Computed values

amorphous InGaZnO4 of low density (5.24 g/cm³), O atom (bonded to 1 Ga and 3 Zn; 3.49 Å from the defect) at interstitial H (charge +1; as a hydroxyl; nearest metals Ga at 2.3 Å, Zn at 2.6 Å, In at 2.6 Å, Zn at 3.1 Å and Zn at 3.4 Å); DFT (r2SCAN) (remark: such values missed their lab check; a learned potential made the glass); ¹⁷O C_Q: 2.68 MHz; electric field gradient asymmetry parameter: 0.72